DFT results

compound	symmetry	case	method	calculated VBM–CBM gap [eV]
Cd2 Rb2 S4 Sr1	C2/m, No. 12	-1% biaxial strain in the (001) plane	DD-RSH-CAM	3.66
Cd1 Pb2 Se4 Sn1	Pm, No. 6	on the lattice of Pb2SnZnSe4	HSE	1.42
LaZrCo2Sn2	P-3m1	-	HSE	0.00
At2 Cs2 K2 O1	I4/mmm, No. 139	-	HSE	2.26